{"compound": "intermetallic Ti2NiAu", "space_group": "P4mm", "method": "DFT (PBEsol)", "average DOS within approximately ±0.4 eV of the Fermi level [states/eV per atom]": 0.887}
{"compound": "intermetallic W3TaMo2Al2", "space_group": "Pmm2", "method": "MS1", "average DOS within approximately ±0.4 eV of the Fermi level [states/eV per atom]": 0.350, "enthalpy of mixing ΔH_mix from the Pmm2 end members W3Mo3Al2 and W3Ta3Al2 [meV/atom]": -21.74}
{"compound": "anti-CdI2-type dititanium monoxide", "system": "S replacing O, 1 in every 9 substituted", "method": "DFT-LDA", "average DOS within approximately ±0.4 eV of the Fermi level [states/eV per atom]": 0.485}
{"compound": "MnPd14Au", "space_group": "P4/mmm", "system": "neutral Pd vacancy (site 2 of 5), 32-atom cell", "method": "DFT (PBEsol)", "average DOS within approximately ±0.4 eV of the Fermi level [states/eV per atom]": 1.355, "spin polarization near the Fermi level [%]": 2.92, "net spin magnetic moment per cell [μB]": 11.33, "maximum site-projected spin moment [μB]": 4.049}
{"compound": "intermetallic ScAu4Zn3", "space_group": "P4/mmm", "method": "WC", "average DOS within approximately ±0.4 eV of the Fermi level [states/eV per atom]": 0.360}
{"compound": "intermetallic TaNi14Ga", "space_group": "P4/mmm", "system": "Pd replacing Ni (site 1 of 5), 1 in every 28 substituted", "method": "r2SCAN+rVV10", "average DOS within approximately ±0.4 eV of the Fermi level [states/eV per atom]": 0.991, "spin polarization near the Fermi level [%]": -61.63, "net spin magnetic moment per cell [μB]": 12.4, "maximum site-projected spin moment [μB]": 0.948}
{"compound": "intermetallic W2RhCo", "space_group": "I4/mmm", "system": "Al replacing Co, 1 in every 8 substituted", "method": "hybrid DFT (HSE06)", "average DOS within approximately ±0.4 eV of the Fermi level [states/eV per atom]": 0.402}
{"compound": "TiSnS2Se2", "space_group": "Cm", "method": "DFT-LDA", "remark": "doubtful: the average over energy may be far from the value at the Fermi level itself, and can even change the other way", "average DOS within approximately ±0.4 eV of the Fermi level [states/eV per atom]": 0.318}